[PBEsol on HSE06 geometries] wurtzite GaN (P63mc), Sn on Ga's site next to a vacancy of Ga, charge +1, spin 3/2, about Cs symmetry, nucleus: Ga with 4 N at 1.92 to 1.95 Å, 3.91 Å from the atom with the most spin, mean of 2 alike (remark: the ground state is unsure): quadrupole coupling eQVzz/h of ⁶⁹Ga = -13.4 MHz, net spin on the atom (in its Voronoi cell) = -0.001 electrons